Computed values

amorphous oxide with a metal composition of In:Ga:Zn = 5:1:3, O atom (neighbours Ga at 1.90 Å (which has 4 O), Zn at 1.91 Å (4 O), In at 2.13 Å (6 O), Ga at 2.25 Å (5 O)), pristine structure from quench run 6, 1 eV line broadening, absolute energy scale set by the measured peak of ZnO; r2SCAN with a full core hole (remark: such values missed their lab check; a learned potential made the glass); E_onset (O K-edge, σ = 0.25 Mb): 532.57 eV; O K-edge XAS intensity-weighted average energy (IWAE, 528–548 eV): 538.63 eV; energy of the 1st of 2 peaks in the oxygen K-edge X-ray absorption spectrum: 534.5 eV; O K-edge absorption peak energy (2nd of 2 peaks): 537.4 eV
amorphous indium gallium oxide with an atomic In:Ga ratio of 1:2, O atom (neighbours Ga at 1.89 Å (which has 5 O), Ga at 2.07 Å (5 O), In at 2.09 Å (5 O), In at 2.22 Å (6 O); 3.97 Å from the defect) at an O vacancy (charge +2; the missing O was bonded to 2 In and 1 Ga; nearest metals Ga at 2.1 Å, In at 2.4 Å, In at 2.7 Å, Ga at 3.0 Å and Ga at 3.4 Å), broadening of 1 eV, energy axis shifted so the ZnO peak matches experiment; r2SCAN with a full core hole (remark: such values missed their lab check; a learned potential made the glass); E_onset (O K-edge, σ = 0.25 Mb): 531.96 eV; O K-edge XAS intensity-weighted average energy (IWAE, 528–548 eV): 539.17 eV; energy of the 1st of 3 peaks in the oxygen K-edge X-ray absorption spectrum: 534.6 eV; O K-edge absorption peak energy (2nd of 3 peaks): 539.7 eV; O K-edge XAS peak energy E_peak (3rd of 3): 546.8 eV
amorphous phase of InGaZnO4 (270 K/ps quench), O atom (neighbours In at 2.09 Å (which has 6 O), In at 2.10 Å (5 O), In at 2.30 Å (6 O)), quenched structure 8 without defects, reorganized into a lower-energy form, spectrum broadened by 1 eV, energy scale aligned using the measured ZnO peak; r2SCAN with a full core hole (remark: such values missed their lab check; a learned potential made the glass); E_onset (O K-edge, σ = 0.25 Mb): 531.03 eV; O K-edge XAS intensity-weighted average energy (IWAE, 528–548 eV): 538.26 eV; energy of the 1st of 3 peaks in the oxygen K-edge X-ray absorption spectrum: 532.8 eV; O K-edge absorption peak energy (2nd of 3 peaks): 537.7 eV; O K-edge XAS peak energy E_peak (3rd of 3): 543.8 eV
amorphous gallium zinc oxide with an atomic Ga:Zn ratio of 2:1, O atom (neighbours Ga at 1.89 Å (which has 4 O), Ga at 1.92 Å (4 O), Ga at 1.94 Å (4 O); 2.19 Å from the defect) at an O vacancy (charge +2; the missing O was bonded to 3 Ga; nearest metals Ga at 1.7 Å, Ga at 1.9 Å, Ga at 2.5 Å, Ga at 3.3 Å and Zn at 3.3 Å), broadening of 1 eV, energy axis shifted so the ZnO peak matches experiment; r2SCAN with a full core hole (remark: such values missed their lab check; a learned potential made the glass; includes a lasting rearrangement of the glass); E_onset (O K-edge, σ = 0.25 Mb): 532.59 eV; O K-edge XAS intensity-weighted average energy (IWAE, 528–548 eV): 538.74 eV; energy of the 1st of 2 peaks in the oxygen K-edge X-ray absorption spectrum: 534.0 eV; O K-edge absorption peak energy (2nd of 2 peaks): 540.3 eV
amorphous oxide with a metal composition of In:Ga:Zn = 1:3:2, O atom (neighbours Ga at 1.87 Å (which has 4 O), Ga at 1.88 Å (4 O), In at 2.16 Å (5 O); 2.72 Å from the defect) at an O vacancy (charge +2; the missing O was bonded to 2 In and 1 Ga; nearest metals In at 2.2 Å, Ga at 2.8 Å, In at 3.0 Å, Zn at 3.2 Å and Ga at 3.3 Å), broadening of 1 eV, energy axis shifted so the ZnO peak matches experiment; r2SCAN with half a core hole (remark: such values missed their lab check; a learned potential made the glass); E_onset (O K-edge, σ = 0.25 Mb): 531.74 eV; O K-edge XAS intensity-weighted average energy (IWAE, 528–548 eV): 538.65 eV; energy of the 1st of 2 peaks in the oxygen K-edge X-ray absorption spectrum: 535.6 eV; O K-edge absorption peak energy (2nd of 2 peaks): 537.9 eV
amorphous In-Ga-Zn oxide (In:Ga:Zn = 3:1:1), O atom (neighbours In at 2.07 Å (which has 5 O), In at 2.10 Å (6 O), In at 2.10 Å (5 O)), defect-free, quenched sample 5, 1 eV broadening, energy scale calibrated to ZnO's measured peak; r2SCAN with half a core hole (remark: such values missed their lab check; a learned potential made the glass); E_onset (O K-edge, σ = 0.25 Mb): 530.91 eV; O K-edge XAS intensity-weighted average energy (IWAE, 528–548 eV): 538.53 eV; energy of the 1st of 6 peaks in the oxygen K-edge X-ray absorption spectrum: 533.0 eV; O K-edge absorption peak energy (2nd of 6 peaks): 535.0 eV; O K-edge XAS peak energy E_peak (3rd of 6): 537.4 eV; location of the 4th of 6 maxima in the O K-edge absorption cross-section: 539.8 eV
amorphous In-Ga-Zn oxide (In:Ga:Zn = 1:2:1), O atom (neighbours Ga at 1.85 Å (which has 5 O), Ga at 1.87 Å (5 O), In at 2.11 Å (6 O)), defect-free, quenched sample 7, 1 eV broadening, energy scale calibrated to ZnO's measured peak; r2SCAN with half a core hole (remark: such values missed their lab check; a learned potential made the glass); E_onset (O K-edge, σ = 0.25 Mb): 532.80 eV; O K-edge XAS intensity-weighted average energy (IWAE, 528–548 eV): 539.48 eV; energy of the 1st of 3 peaks in the oxygen K-edge X-ray absorption spectrum: 534.6 eV; O K-edge absorption peak energy (2nd of 3 peaks): 538.6 eV; O K-edge XAS peak energy E_peak (3rd of 3): 540.7 eV
amorphous indium zinc oxide with an atomic In:Zn ratio of 2:1, O atom (neighbours In at 2.03 Å (which has 6 O), In at 2.07 Å (6 O), In at 2.13 Å (6 O)), pristine structure from quench run 1, 1 eV line broadening, absolute energy scale set by the measured peak of ZnO; LAK with a full core hole on r2SCAN geometries (remark: such values missed their lab check; a learned potential made the glass); E_onset (O K-edge, σ = 0.25 Mb): 531.22 eV; O K-edge XAS intensity-weighted average energy (IWAE, 528–548 eV): 538.73 eV; energy of the 1st of 4 peaks in the oxygen K-edge X-ray absorption spectrum: 533.4 eV; O K-edge absorption peak energy (2nd of 4 peaks): 537.1 eV; O K-edge XAS peak energy E_peak (3rd of 4): 538.7 eV; location of the 4th of 4 maxima in the O K-edge absorption cross-section: 541.4 eV
amorphous gallium zinc oxide with an atomic Ga:Zn ratio of 5:1, O atom (neighbours Ga at 1.84 Å (which has 4 O), Ga at 1.98 Å (5 O), Ga at 2.00 Å (5 O)), pristine structure from quench run 5, 1 eV line broadening, absolute energy scale set by the measured peak of ZnO; r2SCAN with a full core hole (remark: such values missed their lab check; a learned potential made the glass); E_onset (O K-edge, σ = 0.25 Mb): 532.49 eV; O K-edge XAS intensity-weighted average energy (IWAE, 528–548 eV): 538.71 eV; energy of the 1st of 2 peaks in the oxygen K-edge X-ray absorption spectrum: 534.1 eV; O K-edge absorption peak energy (2nd of 2 peaks): 542.1 eV
amorphous In-Ga-Zn oxide (In:Ga:Zn = 3:2:1), O atom (of a hydroxyl; neighbours Ga at 1.92 Å (which has 4 O), In at 2.17 Å (6 O), In at 2.46 Å (6 O); H at 0.998 Å; 1.0 Å from the defect) at interstitial H (charge +1; as a hydroxyl; nearest metals Ga at 2.5 Å, In at 2.6 Å, Ga at 2.6 Å, In at 2.7 Å and In at 2.8 Å), 1 eV broadening, energy scale calibrated to ZnO's measured peak; r2SCAN with a full core hole (remark: such values missed their lab check; a learned potential made the glass); E_onset (O K-edge, σ = 0.25 Mb): 534.13 eV; O K-edge XAS intensity-weighted average energy (IWAE, 528–548 eV): 539.48 eV; photon energy hν of the single maximum in the O K-edge photoabsorption cross-section: 540.0 eV
In2O3 in the amorphous state, O atom (neighbours In at 2.14 Å (which has 6 O), In at 2.16 Å (6 O), In at 2.16 Å (6 O), In at 2.20 Å (6 O)), pristine structure from quench run 5, 1 eV line broadening, absolute energy scale set by the measured peak of ZnO; r2SCAN with a full core hole (remark: such values missed their lab check; a learned potential made the glass); E_onset (O K-edge, σ = 0.25 Mb): 532.16 eV; O K-edge XAS intensity-weighted average energy (IWAE, 528–548 eV): 538.10 eV; energy of the 1st of 2 peaks in the oxygen K-edge X-ray absorption spectrum: 534.0 eV; O K-edge absorption peak energy (2nd of 2 peaks): 539.5 eV
amorphous In-Zn oxide (In:Zn = 1:3), O atom (neighbours Zn at 1.93 Å (which has 4 O), Zn at 1.94 Å (4 O), Zn at 1.94 Å (4 O), In at 2.26 Å (6 O)), defect-free, quenched sample 5, 1 eV broadening, energy scale calibrated to ZnO's measured peak; r2SCAN with a full core hole (remark: such values missed their lab check; a learned potential made the glass); E_onset (O K-edge, σ = 0.25 Mb): 532.01 eV; O K-edge XAS intensity-weighted average energy (IWAE, 528–548 eV): 538.80 eV; energy of the 1st of 3 peaks in the oxygen K-edge X-ray absorption spectrum: 533.5 eV; O K-edge absorption peak energy (2nd of 3 peaks): 538.2 eV; O K-edge XAS peak energy E_peak (3rd of 3): 541.7 eV
amorphous oxide with a metal composition of In:Ga:Zn = 10:1:1, O atom (neighbours In at 2.07 Å (which has 5 O), In at 2.08 Å (5 O), In at 2.17 Å (6 O); 2.62 Å from the defect) at an O vacancy (charge 0; the missing O was bonded to 3 In and 1 Zn; nearest metals In at 2.1 Å, In at 2.1 Å, Zn at 2.6 Å, In at 2.9 Å and Zn at 3.7 Å), broadening of 1 eV, energy axis shifted so the ZnO peak matches experiment; r2SCAN with a full core hole (remark: such values missed their lab check; a learned potential made the glass); E_onset (O K-edge, σ = 0.25 Mb): 531.11 eV; O K-edge XAS intensity-weighted average energy (IWAE, 528–548 eV): 538.17 eV; energy of the 1st of 2 peaks in the oxygen K-edge X-ray absorption spectrum: 533.0 eV; O K-edge absorption peak energy (2nd of 2 peaks): 538.4 eV
amorphous oxide with a metal composition of In:Ga:Zn = 2:3:1, O atom (neighbours Ga at 1.82 Å (which has 4 O), Zn at 1.94 Å (4 O), In at 2.13 Å (5 O)), pristine structure from quench run 5, 1 eV line broadening, absolute energy scale set by the measured peak of ZnO; r2SCAN with a full core hole (remark: such values missed their lab check; a learned potential made the glass); E_onset (O K-edge, σ = 0.25 Mb): 532.14 eV; O K-edge XAS intensity-weighted average energy (IWAE, 528–548 eV): 538.46 eV; energy of the 1st of 2 peaks in the oxygen K-edge X-ray absorption spectrum: 533.5 eV; O K-edge absorption peak energy (2nd of 2 peaks): 536.8 eV
amorphous Ga-Zn oxide (Ga:Zn = 1:1), O atom (neighbours Ga at 1.84 Å (which has 4 O), Ga at 1.85 Å (4 O), Ga at 2.01 Å (5 O)), defect-free, quenched sample 2, 1 eV broadening, energy scale calibrated to ZnO's measured peak; r2SCAN with half a core hole (remark: such values missed their lab check; a learned potential made the glass); E_onset (O K-edge, σ = 0.25 Mb): 533.23 eV; O K-edge XAS intensity-weighted average energy (IWAE, 528–548 eV): 539.28 eV; energy of the 1st of 4 peaks in the oxygen K-edge X-ray absorption spectrum: 535.6 eV; O K-edge absorption peak energy (2nd of 4 peaks): 538.6 eV; O K-edge XAS peak energy E_peak (3rd of 4): 540.5 eV; location of the 4th of 4 maxima in the O K-edge absorption cross-section: 546.0 eV
amorphous indium zinc oxide with an atomic In:Zn ratio of 5:1, O atom (neighbours In at 2.07 Å (which has 5 O), In at 2.07 Å (5 O), In at 2.14 Å (5 O)), pristine structure from quench run 2, 1 eV line broadening, absolute energy scale set by the measured peak of ZnO; r2SCAN with a full core hole (remark: such values missed their lab check; a learned potential made the glass); E_onset (O K-edge, σ = 0.25 Mb): 531.44 eV; O K-edge XAS intensity-weighted average energy (IWAE, 528–548 eV): 538.20 eV; energy of the 1st of 3 peaks in the oxygen K-edge X-ray absorption spectrum: 533.2 eV; O K-edge absorption peak energy (2nd of 3 peaks): 537.8 eV; O K-edge XAS peak energy E_peak (3rd of 3): 543.3 eV
amorphous In-Ga-Zn oxide (In:Ga:Zn = 2:2:1), O atom (neighbours Ga at 1.85 Å (which has 4 O), Ga at 1.87 Å (4 O), In at 2.05 Å (5 O)), defect-free, quenched sample 8, 1 eV broadening, energy scale calibrated to ZnO's measured peak; r2SCAN with half a core hole (remark: such values missed their lab check; a learned potential made the glass); E_onset (O K-edge, σ = 0.25 Mb): 532.07 eV; O K-edge XAS intensity-weighted average energy (IWAE, 528–548 eV): 539.53 eV; energy of the 1st of 3 peaks in the oxygen K-edge X-ray absorption spectrum: 534.1 eV; O K-edge absorption peak energy (2nd of 3 peaks): 537.9 eV; O K-edge XAS peak energy E_peak (3rd of 3): 546.8 eV
amorphous oxide with a metal composition of In:Ga:Zn = 2:1:3, O atom (of a hydroxyl; neighbours Zn at 2.01 Å (which has 4 O), Ga at 2.19 Å (5 O), In at 2.21 Å (6 O); H at 0.980 Å; 0.98 Å from the defect) at interstitial H (charge +1; as a hydroxyl; nearest metals Zn at 2.3 Å, In at 2.3 Å, Zn at 2.4 Å, Ga at 2.7 Å and Zn at 3.0 Å), broadening of 1 eV, energy axis shifted so the ZnO peak matches experiment; LAK with a full core hole on r2SCAN geometries (remark: such values missed their lab check; a learned potential made the glass); E_onset (O K-edge, σ = 0.25 Mb): 533.32 eV; O K-edge XAS intensity-weighted average energy (IWAE, 528–548 eV): 539.59 eV; energy of the 1st of 4 peaks in the oxygen K-edge X-ray absorption spectrum: 535.1 eV; O K-edge absorption peak energy (2nd of 4 peaks): 536.3 eV; O K-edge XAS peak energy E_peak (3rd of 4): 540.3 eV; location of the 4th of 4 maxima in the O K-edge absorption cross-section: 545.2 eV
amorphous oxide with a metal composition of In:Ga:Zn = 2:1:2, O atom (neighbours In at 2.07 Å (which has 5 O), In at 2.08 Å (5 O), In at 2.09 Å (5 O)), pristine structure from quench run 5, 1 eV line broadening, absolute energy scale set by the measured peak of ZnO; LAK with a full core hole on r2SCAN geometries (remark: such values missed their lab check; a learned potential made the glass); E_onset (O K-edge, σ = 0.25 Mb): 531.26 eV; O K-edge XAS intensity-weighted average energy (IWAE, 528–548 eV): 538.73 eV; energy of the 1st of 4 peaks in the oxygen K-edge X-ray absorption spectrum: 532.7 eV; O K-edge absorption peak energy (2nd of 4 peaks): 539.2 eV; O K-edge XAS peak energy E_peak (3rd of 4): 542.2 eV; location of the 4th of 4 maxima in the O K-edge absorption cross-section: 546.1 eV
amorphous In-Ga-Zn oxide (In:Ga:Zn = 1:1:4), O atom (of a hydroxyl; neighbours Zn at 1.99 Å (which has 4 O), Ga at 2.01 Å (4 O), Zn at 2.25 Å (4 O); H at 0.992 Å; 0.99 Å from the defect) at interstitial H (charge +1; as a hydroxyl; nearest metals Zn at 2.4 Å, Ga at 2.4 Å, Zn at 2.6 Å, In at 2.7 Å and Ga at 3.3 Å), 1 eV broadening, energy scale calibrated to ZnO's measured peak; r2SCAN with a full core hole (remark: such values missed their lab check; a learned potential made the glass; includes a lasting rearrangement of the glass); E_onset (O K-edge, σ = 0.25 Mb): 533.91 eV; O K-edge XAS intensity-weighted average energy (IWAE, 528–548 eV): 539.42 eV; photon energy hν of the single maximum in the O K-edge photoabsorption cross-section: 538.3 eV
amorphous indium gallium oxide with an atomic In:Ga ratio of 3:1, O atom (neighbours In at 2.10 Å (which has 5 O), In at 2.20 Å (5 O), In at 2.24 Å (5 O), In at 2.36 Å (6 O)), pristine structure from quench run 7, 1 eV line broadening, absolute energy scale set by the measured peak of ZnO; r2SCAN with half a core hole (remark: such values missed their lab check; a learned potential made the glass); E_onset (O K-edge, σ = 0.25 Mb): 531.38 eV; O K-edge XAS intensity-weighted average energy (IWAE, 528–548 eV): 538.09 eV; energy of the 1st of 2 peaks in the oxygen K-edge X-ray absorption spectrum: 533.5 eV; O K-edge absorption peak energy (2nd of 2 peaks): 539.2 eV
amorphous gallium zinc oxide with an atomic Ga:Zn ratio of 1:2, O atom (of a hydroxyl; neighbours Zn at 2.00 Å (which has 4 O), Zn at 2.05 Å (4 O), Zn at 2.34 Å (5 O); H at 0.981 Å; 0.98 Å from the defect) at interstitial H (charge +1; as a hydroxyl; nearest metals Zn at 2.3 Å, Zn at 2.4 Å, Ga at 2.6 Å, Zn at 2.7 Å and Zn at 3.1 Å), broadening of 1 eV, energy axis shifted so the ZnO peak matches experiment; r2SCAN with a full core hole (remark: such values missed their lab check; a learned potential made the glass; includes a lasting rearrangement of the glass); E_onset (O K-edge, σ = 0.25 Mb): 533.60 eV; O K-edge XAS intensity-weighted average energy (IWAE, 528–548 eV): 539.34 eV; energy of the 1st of 3 peaks in the oxygen K-edge X-ray absorption spectrum: 536.8 eV; O K-edge absorption peak energy (2nd of 3 peaks): 539.0 eV; O K-edge XAS peak energy E_peak (3rd of 3): 546.2 eV
amorphous oxide with a metal composition of In:Ga:Zn = 1:1:2, O atom (neighbours Zn at 1.86 Å (which has 3 O), Ga at 1.87 Å (4 O), Ga at 1.89 Å (4 O); 3.33 Å from the defect) at an O vacancy (charge +2; the missing O was bonded to 2 In and 1 Ga; nearest metals In at 2.3 Å, In at 2.3 Å, Ga at 3.2 Å, Ga at 3.3 Å and Ga at 3.3 Å), broadening of 1 eV, energy axis shifted so the ZnO peak matches experiment; r2SCAN with a full core hole (remark: such values missed their lab check; a learned potential made the glass; includes a lasting rearrangement of the glass); E_onset (O K-edge, σ = 0.25 Mb): 532.39 eV; O K-edge XAS intensity-weighted average energy (IWAE, 528–548 eV): 538.80 eV; energy of the 1st of 4 peaks in the oxygen K-edge X-ray absorption spectrum: 534.6 eV; O K-edge absorption peak energy (2nd of 4 peaks): 537.9 eV; O K-edge XAS peak energy E_peak (3rd of 4): 542.7 eV; location of the 4th of 4 maxima in the O K-edge absorption cross-section: 545.8 eV
amorphous In-Ga-Zn oxide (In:Ga:Zn = 4:1:1), O atom (of those within 4 Å) whose 1s level changes most at an O vacancy (charge +2); r2SCAN with half a core hole (remark: such values missed their lab check; a learned potential made the glass; some sites include a lasting rearrangement of the glass); photon energy at which the O K-edge absorption cross-section rises to 0.25 Mb (mean of 31 sites, 1 eV broadening, calibrated on the experimental ZnO peak): 531.36 eV; onset energy E_onset of the O K absorption edge at 0.25 Mb (smallest of 31 site values, 1 eV broadening, calibrated against the measured ZnO peak): 530.20 eV; O K-edge XANES onset energy (maximum across 31 sites, 0.25 Mb cross-section criterion, 1 eV broadening, energy scale aligned with the measured ZnO peak): 532.45 eV; standard deviation (1σ) of the O K-edge absorption onset over 31 sites: 0.53 eV; site-averaged oxygen K-edge X-ray absorption onset for the 5 atoms bound to 2 indium and 1 gallium (taken at 0.25 Mb after 1 eV broadening and calibration to the experimental peak of ZnO): 531.76 eV; O K-edge XAS onset energy averaged over the 4 sites coordinated by 2 In, 1 Ga and 1 Zn (at a cross section of 0.25 Mb, broadened by 1 eV, aligned to the experimental ZnO peak): 531.41 eV